Simulation summary

AgIrMoW (Pmm2) / DFT (PBEsol) / B$_{0}$: 281 GPa